Formula & Case & Method & Remark & ΔE_B(Ga 1s, initial state) with respect to the pristine-film Ga average [eV] & Change in the atom's initial-state Ga 1s binding energy on introducing the defect [eV] \\
\hline
amorphous InGaZnO4 (cooled at 3 K/ps) & Ga atom (bonded to 4 O; 3.51 Å from the defect) at interstitial H (charge -1; as a hydroxyl; nearest metals Ga at 2.4 Å, In at 2.5 Å, Zn at 2.6 Å, In at 2.6 Å and Ga at 3.5 Å) & r2SCAN meta-GGA & not checked against measurements; a learned potential made the glass; metals trap two of the electrons, and in HSE06 such forms are almost never as stable as charge +1; includes a lasting rearrangement of the glass; without the cell's charged background, about 0.2 eV higher per unit of positive charge; with the core hole its sign may differ & 0.44 & 0.29 \\